Simulation summary

orthorhombic Al3As2InSb2 (Fmm2, no. 42) | DFT-HSE06 (remark: doubtful: it includes the strain energy of another functional's geometry) | energy of mixing from In2AsSb and Al2AsSb in the P-4m2 structure: 3.018 meV/atom